First-principles data

SCAN predicts that monoclinic Nb2Mo7W5 (space group Pm) has a near-Fermi-level density of states (DOS, window half-width ≈ 0.4 eV) of 0.453 states/eV per atom. BEEF-vdW predicts that the Cl(S) defect in monoclinic Y6ZnTe3S2 (space group C2/m) (1 in 6) has a near-Fermi-level density of states (DOS, window half-width ≈ 0.4 eV) of 0.451 states/eV per atom. DFT (r2SCAN) predicts that monoclinic Hf4Ta4Ga3Si (space group P2) has a near-Fermi-level density of states (DOS, window half-width ≈ 0.4 eV) of 0.427 states/eV per atom, an arithmetic mean of the Voigt and Reuss shear moduli of 113.1 GPa, a polycrystalline Young's modulus (Hill) of 277.1 GPa, an excess enthalpy over a mechanical mixture of Ima2 HfTaGa and Ima2 HfTaSi of -4.898 meV/atom, a Poisson's ratio from the Hill-averaged bulk and shear moduli of 0.225 and a polycrystalline longitudinal sound velocity of 4.940 km s⁻¹. DFT (LDA) predicts that hexagonal SnTe2 (space group P6_3mc) has a near-Fermi-level density of states (DOS, window half-width ≈ 0.4 eV) of 0.533 states/eV per atom.